{"compound": "platinum(110) on a Ta5B6(010) substrate, lattice match 3", "method": "r2SCAN+rVV10", "minimum interfacial distance [Å]": 1.95}
{"compound": "aluminum fluoride (11−20) covered by titanium nitride (001)", "method": "r2SCAN+rVV10", "remark": "this method failed a lab check: a work of adhesion's change between two substrates", "W_sep [J m-2]": 0.520, "Wad (capped at 2γ_metal) [J m-2]": 0.523, "contact angle (CA) [°]": 135}
{"compound": "Cmcm TiSi2(021) on P63/m LaBr3(10-10)", "method": "r2SCAN+rVV10", "remark": "this method failed a lab check: work of separation", "W_sep [J m-2]": 0.229}
{"compound": "PrMg2(110) on a copper(110) substrate", "method": "r2SCAN+rVV10", "W_sep [J m-2]": 2.72, "minimum interfacial distance [Å]": 2.52, "work function of PrMg2 minus that of Cu [eV]": -1.33}
{"compound": "Zr3GeO8(001) deposited on monoclinic bismuth vanadate (010)", "method": "r2SCAN+rVV10 with HSE06 band edges", "barrier height for holes going from Zr3GeO8 to BiVO4 [eV]": -0.911, "barrier height for electrons going from BiVO4 to Zr3GeO8 [eV]": 1.67}
{"compound": "SnS on PbI2", "method": "r2SCAN+rVV10 with HSE06 band edges", "barrier height for electrons going from PbI2 to SnS [eV]": 1.30}
{"compound": "xenon(100) on a Sr2Sn(001) substrate", "method": "r2SCAN+rVV10", "W_sep [J m-2]": 0.135, "minimum interfacial distance [Å]": 3.64, "interface dipole barrier [eV]": -0.543}
{"compound": "AlPSi", "space_group": "P3m1", "system": "spin-restricted", "method": "DFT (r2SCAN)", "calculated Eg [eV]": 0.4}
{"compound": "germanium–Si0.21875Ge0.6875Sn0.09375 heterointerface, pseudomorphic on Ge(001)", "method": "HSE06+SOC", "barrier height for electrons going from Ge to Si0.21875Ge0.6875Sn0.09375 [eV]": 0.0416, "barrier height for holes going from Ge to Si0.21875Ge0.6875Sn0.09375 [eV]": -0.00426, "calculated band gap Eg of Ge [eV]": 0.716, "calculated band gap Eg of Si0.21875Ge0.6875Sn0.09375 [eV]": 0.753}
{"compound": "BaZrN2(001) contacted by Cu3Al(021)", "method": "r2SCAN+rVV10 with HSE06 band edges", "remark": "this method failed a lab check: a barrier's change between two metals on one substrate", "φBn [eV]": 0.274, "φBp [eV]": 1.71}
{"compound": "corundum-structured alumina(0001) covered by bismuth(0001)", "method": "r2SCAN+rVV10 with HSE06 band edges", "φBn [eV]": 5.16}
{"compound": "polar orthorhombic hafnia-structured zirconia(110) covered by AgMg(110)", "method": "r2SCAN+rVV10", "remark": "this method failed a lab check: a work of adhesion's change between two substrates", "W_sep [J m-2]": 1.47}